Computed values

Compound & Case & Theory & Remark & Quadrupole coupling constant C_Q of ¹¹⁵In [MHz] \\
\hline
amorphous InGaZnO4 (cooled at 270 K/ps) & In atom (bonded to 6 O at 2.07 to 2.32 Å), defect-free, quenched sample 2 & r2SCAN with semicore states & such values missed their lab check, which had only other elements; a learned potential made the glass; the sign means little, as η is near 1 & 303 \\